At the PET-OMAD-S (machine-learned potential) level, Pb$_4$CdS$_5$ (I4) (remark: without LO-TO splitting) shows an ω$_{max}$(Γ) of 220 1/cm.
At the r²SCAN+D3(BJ) level, δ-Sb$_2$Te (uniaxial [11$\bar{2}$0] strain of +3%, laterally clamped) shows an average nearest-neighbor distance of 2.981 Å, a shortest Te–X distance (X in the first shell) of 3.000 Å and a longest Te bond length in the first coordination shell of 3.194 Å.
At the r²SCAN level, Co$_3$PtNi$_2$ (P3m1) (remark: doubtful: it includes the strain energy of another functional's geometry) shows a ΔH$_f$ of 0.04 eV/atom.
At the r²SCAN level, Mn$_6$Fe$_3$Co$_2$Ni (Cm) (+1% equibiaxial strain in (001)) shows an average volume per atom of 10.3 Å³ per atom.